When CsLi3Cd2S4 (space group I-4m2) is calculated with HSE06, the computed least direct gap is 3.21 eV, the density is 3.64 g/cm³ and the energy above competing phases is 28 meV/atom.
We ran r2SCAN on GdAu3 (space group Pmmn) and found that its shear modulus is 22 GPa and its Young's modulus is 62 GPa.
We ran PBE on Sc2Sb (space group P4/nmm) and found that its magnetic moment is 0.11 μB per atom.
When CaMgRhH5 (space group P4/nmm) is calculated with DD-r²SCANH with spin-orbit coupling, the computed band gap is 1.31 eV.
We ran r2SCAN on LaTiOsO6 (space group C2/m) and found that its density is 6.74 g/cm³, its energy above competing phases is 21 meV/atom and its cohesive energy is 6.38 eV/atom.
We ran r2SCAN on WCoB (space group Pnma) and found that its density is 13.92 g/cm³, its cohesive energy is 6.67 eV/atom and its states at Fermi level is 0.20 per eV per atom. In the lab, WCoB (Pnma) shows a density of 13.69 g/cm³.
When Cs2HgZnF6 (space group Fm-3m) is calculated with HSEsol, the magnetic moment is 0.00 μB per atom.
When SrCaLa (space group P-3m1) is calculated with r2SCAN, the largest atomic moment is 0.25 μB, the magnetisation is 0.04 T and the size of the spin polarisation at Fermi level is 51 %.
When lithium tellurate (space group Imma) is calculated with r²SCAN+rVV10, the magnetic moment is 0.00 μB per atom.
We ran r2SCAN on ThHfPt2 (space group P21/m) (no spin) and found that its volume is 21.5 Å³ per atom.
When Ti2Rh7Al4 (space group R-3m) is calculated with r2SCAN, the computed band gap is 0.00 eV.
When CaNi5 (space group P6/mmm) is calculated with PBE, the magnetic moment is 0.38 μB per atom.
When LiMnCl3 (space group P-1) is calculated with r2SCAN, the density is 2.72 g/cm³, the energy above competing phases is 23 meV/atom and the cohesive energy is 3.52 eV/atom.
When CdPO3 (space group R-3) is calculated with r²SCAN+rVV10, the density is 4.86 g/cm³, the energy above competing phases is 270 meV/atom and the cohesive energy is 4.47 eV/atom.
When NaPbVO4 (space group P-1) (no spin) is calculated with r2SCAN, the volume is 17.3 Å³ per atom.
When FeWN2 (space group P6_3/mmc) is calculated with r2SCAN, the bulk modulus is 296 GPa.